DFT results

Fr9Bi2Sb (space group Immm) (-1.5% biaxial strain in the (010) plane) was studied in HSE, where its first-shell Fr bond distance (max.) equals 5.047 Å and its lattice strain Δd/d0 of the (010) planes equals 2.471 %.